Simulation summary

r²SCAN+rVV10 gives the reaction MoCl5 → MoCl4* + Cl* at a full inhibitor layer of ethanethiol (bound by EtSH → C2H5S* + ½ H2; 5.9 per nm²) on bare Mo(110) (1.54 nm² cell) (remark: not checked against measurements; the inhibitors move aside, over an unknown barrier) an energy of the adsorbed products relative to the separated reactants of -1.75 eV. ωB97M-V//r²SCAN+rVV10 gives the reaction O-[C4H12NSi]* + Ru(EtCp)2 → O-Ru(EtCp)* + [C4H12NSi]EtCp (Ru(EtCp)2 = bis(ethylcyclopentadienyl)ruthenium) at a full inhibitor layer of bis(dimethylamino)dimethylsilane (bound by SiMe2(NMe2)2 + H* → SiC4H12N* + C2H7N; 0.7 per nm²) on methylated amorphous SiO2 (a model of SiOCH), with 2.8 Si-CH3 and 1.4 OH per nm² (1.45 nm² cell) (remark: not checked against measurements; one patch of a glass that a learned potential made; the slab may have a lower form) an energy of the adsorbed products relative to the separated reactants of 3.29 eV and a ΔE, separated reactants → separated products of 3.76 eV. r²SCAN+rVV10//rev-vdW-DF2 predicts that the reaction Rh(C2H5)Cl2* + H* → RhCl2* + C2H6* on Rh(111) (remark: this method puts whole depositions too far uphill; the slab's lower magnetic state isn't used) has a reaction energy with each species adsorbed separately of 0.05 eV. r²SCAN+rVV10 predicts that the reaction acetone → C3H5O* + H* (by C-H scission) on clean (111) surface of copper (in-plane cell area 0.88 nm²) (remark: not checked against measurements) has an energy of the adsorbed products relative to the separated reactants, with surface annealing of -0.61 eV. r²SCAN+rVV10 predicts that the reaction [C4H10N]* + MoO2Cl2 → Cl* + [C4H10N]MoO2Cl* at a full inhibitor layer of butylamine (bound by BuNH2 → C4H10N* + ½ H2; 5.6 per nm²) on TiN(100) (clean surface) (in-plane cell area 1.78 nm²) (remark: not checked against measurements) has an energy of the adsorbed products relative to the separated reactants of -3.79 eV and a ΔE, separated reactants → separated products of 0.25 eV. r²SCAN+rVV10//rev-vdW-DF2 predicts that the reaction CH3C(O)NCH* → CH3C(O)NC* + H* on Ru(0001) (remark: not checked against measurements) has a reaction energy with each species adsorbed separately of -0.36 eV. optB88-vdW//rev-vdW-DF2 gives the reaction Ir(cyclo[CCH2CH2CHCHCH2CH2CH])(MeCp)* → Ir(MeCp)* + cyclo[CCH2CH2CHCHCH2CH2CH]* on Ir(211) (remark: this method puts whole depositions too far uphill) a reaction energy with each species adsorbed separately of -0.41 eV. r²SCAN+rVV10 gives the etch step (*Ge)GeF3 + HCl(g) → *GeH + GeClF3(g) (HCl breaking the last Ge-Ge back bond; once the site has reacted with 2 HF) on hydrogen-passivated Ge(100)-2×1 surface with one hydrogen atom on each dimer atom (A_cell = 1.28 nm²) (remark: not checked against measurements; may include the relief of strain in an etched pit; other bonds change too) an E(separated products) − E(separated reactants) of 1.46 eV and an energy of the adsorbed products relative to the separated reactants of 1.03 eV. r²SCAN+rVV10//rev-vdW-DF2 predicts that NH3* + Cl* → NH2* + HCl* on Si-terminated tetragonal MoSi2(112) (remark: not checked against measurements) has a reaction energy with each species adsorbed separately of 1.30 eV. r²SCAN+rVV10 predicts that the reaction Al-O + HBr → Al-Br + H-O of one molecule with one Al-O bond in a-Al2O3 (averaged over 3 representative bonds) (remark: this method missed its lab check on reaction energies; a learned potential made the glass; the search is unsure in glasses with a metal; many such bonds gave no path; at some sites the attacked bond doesn't fully break) has an energy change on reaction, starting from the free gas and the gas-free glass (negative when favoured) of 2.45 eV. ωB97M-V//r²SCAN+rVV10 gives the reaction O-H* + Hf(NMe2)4 → O-Hf(NMe2)3* + HNMe2 (Hf(NMe2)4 = tetrakis(dimethylamido)hafnium) at a full inhibitor layer of trichloro(propyl)silane (bound by Si(nPr)Cl3 + H* → SiC3H7Cl2* + HCl; 2.5 per nm²), less one molecule per cell, on amorphous HfO2 with 6.7 OH/nm² (in-plane cell area 1.19 nm²) (remark: not checked against measurements; a surface atom is drawn up, over an unknown barrier; one patch of a glass that a learned potential made) an energy of the adsorbed products relative to the separated reactants of -1.37 eV and a ΔE, separated reactants → separated products of -0.47 eV.